First-principles data

We ran r²SCAN+rVV10 on a single Nb adatom on a MoTe2 monolayer (remark: the adatom is metastable, as it's lower once it enters or rearranges the surface) and found that its d(ad–Te), shortest, most stable site is 2.69 Å, its adatom height at the lowest-energy site, relative to the outermost atom of the clean surface is 1.58 Å, its Bader partial charge at the energetically preferred site is 0.70 e and its magnitude of the adatom's Hirshfeld magnetic moment (spin only) at the lowest-energy site is 2.95 μB.